Simulation summary

formula	case	theory	remark	gallium-71 quadrupolar coupling C_Q [MHz]	asymmetry parameter η of the electric field gradient tensor
amorphous Ga-Zn-O with Ga:Zn = 2:1	Ga atom (bonded to 4 O; 3.91 Å from the defect) at interstitial H (charge -1; as a hydroxyl; nearest metals Ga at 2.5 Å, Ga at 2.7 Å, Ga at 3.1 Å, Ga at 3.3 Å and Ga at 3.3 Å)	r²SCAN	such values missed their lab check; a learned potential made the glass; metals trap two of the electrons; includes a lasting rearrangement of the glass	-13.4	0.28